compound  symmetry  system  functional  remark  result
a regular O atom near the interface of HfO2/SiO2 on Si(001)  -  2.2 Å into the amorphous SiO2 from interface 4, the lower (001) face of Si against SiO2, total charge +1, reaction: H in a bond of the channel → H on the interface's O  r²SCAN + harmonic transition-state theory  one path at one site in one model; only H's modes are counted; no tunnelling; not checked against measurements  forward kinetic isotope effect, kH/kD, at 125 °C 2.4; forward kinetic isotope effect, kH/kD, at 400 °C 1.8; factor by which the reverse reaction is faster with hydrogen than with deuterium at 125 °C 5.3; factor by which the reverse reaction is faster with hydrogen than with deuterium at 400 °C 2.7
gas-phase reaction Si(CH3)3(NHSi(CH3)3) + Si(OH)3(Si(OH)3) → Si(CH3)3(Si(OH)3) + Si(CH3)3(NHSi(OH)3)  -  second reactant: a molecular model of an oxygen vacancy, which is an Si-Si bond; surface modeled: silica  r²SCAN-D4//ωB97X-D3(BJ)  not checked against measurements  heat of reaction ΔH at 298 K -18.8 kJ mol⁻¹
HZO  Pc, #7  substitutional Cu on the Hf site, polar orthorhombic phase, Hf and Zr in alternate (001) planes, charge +2, spin 3/2, about C1 symmetry, nucleus: O with 1 Zr at 2.22 Å, 1 Hf at 2.25 Å and 1 O at 2.50 Å, with the most spin  HSE06 hybrid DFT  a lower, rearranged state exists  isotropic hyperfine parameter a for ¹⁷O -16.4 MHz; anisotropic ¹⁷O hyperfine coupling constant b (A∥ = a + 2b) -43.2 MHz; ¹⁷O CQ -15.3 MHz; η 0.10; atomic spin population (Voronoi partitioning) 0.920 electrons; atomic s spin population ρs (PAW sphere) 0.013 electrons
aluminum oxide  R-3c, #167  shear displacement of 1/3[11-20] across the (0001) slip plane, between atomic planes 0.48 Å apart  r2SCAN meta-GGA  -  magnitude of the slip displacement vector 4.759 Å
BaTaSe3  P63/mmc  r2SCAN structure  LAK + Boltzmann transport with a constant relaxation time  the same calculation in r2SCAN missed its lab check on Hall coefficients for a constant mean free path; without dispersion, so weakly bound layers or chains may lie too far apart; so anisotropic that a polycrystal's value can lie far from the mean  weak-field ordinary Hall coefficient at 295 K with the magnetic field along the a axis -4.29 ×10⁻¹⁰ m³/C; ordinary weak-field Hall coefficient at 295 K with the field along the c axis (negative for electron-like carriers) -61.6 ×10⁻¹⁰ m³/C; ordinary Hall coefficient R0 in the weak-field limit at 295 K, averaged over directions (negative for electron-like carriers) -23.4 ×10⁻¹⁰ m³/C
Si–N bond cleavage in the silicon nitride cluster model Si(OH)₃-N(SiH₃)₂ by HF with HCl in aqueous solution  -  3 further explicit waters, etchant at 1 mol/L, its parts already together, associative path  r²SCAN-D4/SMD//B3LYP-D4  this method missed its lab check; ωB97M-V's Si-N barriers are far below those from measured etch rates  largest free energy barrier at 25 °C measured from the reactants or any preceding minimum 53.5 kJ mol⁻¹; per-bond log10 TST rate (rate in s⁻¹) for 1 M preassociated etchant at T = 25 °C 3.4
a-In–Ga–Zn–O with cation ratio In:Ga:Zn = 1:1:4  -  Ga atom (bonded to 4 O; 3.51 Å from the defect) at interstitial H (charge +1; as a hydroxyl; nearest metals Zn at 2.3 Å, Ga at 2.4 Å, Ga at 2.7 Å, Zn at 2.8 Å and Zn at 3.2 Å)  r2SCAN meta-GGA  not checked against measurements; a learned potential made the glass; includes a lasting rearrangement of the glass; without the cell's charged background, about 0.2 eV higher per unit of positive charge; with the core hole its sign may differ  Ga 1s binding energy shift in the initial-state approximation, relative to the Ga mean in the pristine film -0.12 eV; initial-state Ga 1s core-level binding energy shift relative to the same atom in the defect-free structure 0.15 eV
gas-phase reaction TiCp(OiPr)3 → TiCpH(OiPr)2 + Me2CO  -  -  PBE0-D3(BJ)  not checked against measurements  heat of reaction at 298 K (ΔH, negative if exothermic) 179.5 kJ mol⁻¹; ΔrS(298 K, 1 bar) 185 J/(mol K)
gas-phase ion-pair formation e⁻ + Pt(acac) → Pt⁺ + acac⁻ + e⁻  -  acac: acetylacetonato  ωB97M-V//ωB97X-D3(BJ)  not checked against measurements; far from the other functionals; includes a large, rough spin-orbit shift  thermochemical threshold at 0 K 8.75 eV
SiH3(NMe2) adsorbed on bare β-Mo2N(001)  -  coverage 0.69 per nm², intact  r²SCAN+rVV10  partly dissociated, with a bond stretched by over 18%; the surface is metastable, as it has a lower form; at best metastable, as a reacted form is lower in r2SCAN+rVV10  deformation energy of the substrate 0.63 eV; E(adsorbate in adsorbed geometry) − E(relaxed free adsorbate) 4.06 eV; E_int between the deformed adsorbate and surface -8.21 eV; adsorption energy contribution from nonlocal vdW correlation -0.59 eV
niobium disilicide  P6₂22, #180  randomly distributed Si vacancies, 12.2 per 100 lattice sites, or 18% of the Si sites  DFT (PBEsol)  many defects may have changed form on relaxing; not fully relaxed  r.m.s. atomic displacement √⟨u²⟩ relative to the lattice sites 0.32 Å; largest principal strain against the perfect crystal at equal volume (in any cell, uncertain by up to 2 points) 2.1 %
amorphous In-Ga mixed oxide with a molar In-to-Ga ratio of 2:1  -  O atom (bonded to 3 Ga at 1.90 to 1.97 Å), defect-free, quenched sample 2  r2SCAN meta-GGA  such values missed their lab check; a learned potential made the glass  nuclear quadrupole coupling constant C_Q of ¹⁷O 5.03 MHz; quadrupole asymmetry parameter η 0.30
F_O in amorphous Ga-Zn oxide (Ga:Zn = 1:1)  -  at an O site originally bonded to Ga at 1.89 Å, Zn at 1.94 Å, Zn at 1.97 Å, Zn at 2.05 Å  DD-PBE0  a learned potential made the glass; not checked against measurements; one site in one model; includes a lasting rearrangement of the glass  E_CBM - E(1+/1-) 0.63 eV
V_O defect in the interface region of SiO₂ on Si(111)  -  3.8 Å into the amorphous SiO2 from interface 2, at a site bonded to 2 Si, Fermi level at the VBM of Si, against O2 molecules  r2SCAN meta-GGA  one site in one model; not checked against measurements  E_f (q = +2) 8.14 eV; E_f (q = +1) 8.01 eV; E_f (q = 0) 6.13 eV
amorphous InGaZnO₄  -  O atom (bonded to 1 In and 3 Zn; 3.98 Å from the defect) at an O vacancy (charge +2; the missing O was bonded to 2 In and 2 Zn; nearest metals Zn at 2.2 Å, In at 2.3 Å, In at 2.4 Å, Zn at 2.5 Å and Zn at 3.4 Å)  r2SCAN meta-GGA  not checked against measurements; a learned potential made the glass; without the cell's charged background, about 0.2 eV higher per unit of positive charge; with the core hole its sign may differ  O 1s binding energy shift in the initial-state approximation, relative to the O mean in the pristine film 0.16 eV; initial-state O 1s core-level binding energy shift relative to the same atom in the defect-free structure -0.05 eV
MeSH adsorbed on bare monoclinic WO3(001)  -  coverage 0.92 per nm², intact  r²SCAN+rVV10  -  shortest adsorbate–surface S–W distance 2.80 Å; largest S-C bond length change, adsorbed minus free molecule -0.003 Å; largest S-H bond length change, adsorbed minus free molecule 0.003 Å; largest C-H bond length change, adsorbed minus free molecule -0.001 Å
bare Ir(111)  -  F atom (bonded to Ir of the surface) of adsorbed atomic F, coverage 0.98 per nm²  RPBE ΔSCF on r²SCAN+rVV10 geometries  not checked against measurements  F 1s XPS chemical shift referenced to F bonded to H in the free HF molecule after addition of the adsorbate-free surface's work function -7.07 eV
single gas-phase pair of neutral He and Tl atoms  -  lowest electronic state found, relative to the separate atoms  scalar-relativistic Hartree-Fock  not checked against measurements  interaction energy at a separation of 0.35 Å 750.3 eV; interaction energy at a separation of 0.4 Å 531.8 eV; interaction energy at a separation of 0.45 Å 384.8 eV; interaction energy at a separation of 0.5 Å 284.0 eV
a-HfO₂  -  one Kr atom, at one cell's bottleneck, in a ring of 4 Hf and 4 O atoms, centred 1.99 Å from the nearest atom of the undisturbed glass, closest contact Kr to O 2.47 Å  rev-vdW-DF2 on r²SCAN+rVV10 geometries  not checked against measurements; a learned potential made the glass; bonds of the glass change; a lower path may be missing  permeation energy barrier ΔE_perm (top of the easiest pathway through the glass, with the free gas as zero) 5.91 eV; bottleneck energy of the easiest diffusion path through the glass, relative to the most stable site 3.68 eV
RuTi  Pm-3m, #221  Cu diffusing by the vacancy mechanism, on Ru's site, paired with a vacancy of Ru  RPBE on r²SCAN geometries  not checked against measurements  solute–vacancy binding enthalpy at 0 K (positive when the pair is bound) 0.03 eV
4H-silicon carbide  P6₃mc, #186  Fe in an interstitial position, 4H polytype, neutral, 2 unpaired electrons, 1e20 defects/cm³  HSE06 (partly with r²SCAN force constants) + T-matrix and Boltzmann transport  the same calculation in r2SCAN missed its lab check; leaves out scattering by the defect's spin or reorientation; from a small supercell, whose images affect the defect strongly  average phonon-defect scattering rate at 2 THz 1.0 ns⁻¹; average phonon-defect scattering rate at 3 THz 130 ns⁻¹; average phonon-defect scattering rate at 4 THz 44 ns⁻¹; average phonon-defect scattering rate at 6 THz 250 ns⁻¹; average phonon-defect scattering rate at 8 THz 140 ns⁻¹; average phonon-defect scattering rate at 12 THz 140 ns⁻¹
bare (100) face of TiN  -  TiCl4 adsorbed on a full inhibitor layer of butanethiol (bound by BuSH → C4H9S* + ½ H2; 5.6 per nm²), 1.78 nm² cell  rev-vdW-DF2//r²SCAN+rVV10  not checked against measurements; the reference layer relaxed to a lower form  energy change on adsorption of the intact molecule (negative if bound) -0.33 eV
B3 aluminum antimonide  -  substitutional Ge on the Al site, charge +1  r2SCAN meta-GGA  -  Ge self-force constant (same in all directions) 9.1 eV/Å²
cluster of 6 palladium atoms on the ruthenium (0001) surface with a quarter monolayer of oxygen ordered (2×2) in hcp hollow sites  -  lowest heaped or upright form  r²SCAN+rVV10  the slab's magnetism may be an artefact  shortest intracluster Pd–Pd distance 2.57 Å; closest contact with a surface Ru atom 2.61 Å; qB(cluster) -0.28 e; net spin magnetization of the cluster by Hirshfeld partitioning 0.0 μ_B; energy to detach the cluster from the support with its shape held frozen (positive if bound) 11.79 eV
Al(CH₃)ClF adsorbed on the Al/Rh-terminated RhAl(110) surface  -  -  rev-vdW-DF2  some starts fell apart, so it may be short-lived  r(Al–Cl) within the adsorbate 2.30 Å; r(Al–F) within the adsorbate 1.84 Å
the aqueous cleavage of the Si-Si bond of Si(OH)3-SiH3 (a cluster model of silicon) by OH⁻  -  2 further explicit waters, etchant at 1 mol/L, associative path  ωB97M-V/SMD//B3LYP-D4  this method missed its lab check  largest free energy barrier at 25 °C measured from the reactants or any preceding minimum 45.8 kJ mol⁻¹; log10 k (Eyring, per bond, k in s⁻¹, 25 °C, 1 M etchant) 4.8; log10 k_Eyring (second order, per bond, k in L mol⁻¹ s⁻¹, dilute limit, 25 °C) 9.2
Al₂La  Fd-3m, #227  La monovacancy  r2SCAN meta-GGA  -  Ω_rel (supercell size: 192 sites) -8.0 Å³; minimum distance between the vacant lattice site and La 3.26 Å
the gas-phase reaction LuI3 → LuI2 + I  -  -  ωB97M-V//PBE0-D3(BJ)  not checked against measurements  reaction enthalpy for bond cleavage at 298 K 358.9 kJ mol⁻¹; Gibbs energy change on reaction at 298 K and 1 bar 317 kJ mol⁻¹; Gibbs energy change on reaction at 500 K and 1 bar 287 kJ mol⁻¹; Gibbs energy change on reaction at 700 K and 1 bar 257 kJ mol⁻¹
fluorinated wurtzite ZnO (10-10) surface with an F coverage of 11.9 nm⁻²  -  ligand transfer F* + SiCl3(CH3) → Cl* + SiFCl2(CH3), which hands Cl to a top Zn atom (originally bonded to 4 F and 1 O), 1.34 nm² cell  RPBE//r²SCAN+rVV10  not checked against measurements; the surface is metastable, as it has a lower form  adsorption energy before reaction (negative if bound) 0.41 eV; net reaction energy including product desorption, relative to the separated reactants -0.87 eV; ΔE_rxn (separated reactants → adsorbed products, before desorption) 0.42 eV; ΔE_des of the gaseous product -1.28 eV
monoclinic zirconium dioxide  -  defect pair of an O monovacancy and an O monovacancy, charge +1, spin 1/2, on the O site with 4 Zr at a mean 2.21 Å and the O site with 3 Zr at a mean 2.09 Å, about C1 symmetry, nucleus: Zr with 6 O at 2.03 to 2.26 Å, with the most spin  HSE06 hybrid DFT  hardly checked against measurements for such a metal; much of the isotropic part may be the PAW potential's error; the isotropic part is numerically unsure by about 3 MHz; the orbital term is left out, and may be large; the isotropic part lacks core polarization  ⁹¹Zr isotropic hyperfine coupling constant -69.6 MHz
transition state of the gas-phase ligand exchange Ru(EtCp)(dmpd) + Al(CH3)3 → Ru(dmpd)(CH3) + Al(EtCp)(CH3)2  -  singlet path, step 1 of 2; dmpd: 2,4-dimethylpentadienyl  ωB97X-D3(BJ)  -  r_Al–C (bond formed during the reaction) 2.28 Å; Mayer bond order of the new Al–C bond made by the reaction 0.42
gaseous LaOBr  -  name: bromooxolanthanum  ωB97X-D3(BJ)  -  stockholder (Hirshfeld) charge on La 0.97 e; stockholder (Hirshfeld) charge on O -0.60 e; stockholder (Hirshfeld) charge on Br -0.37 e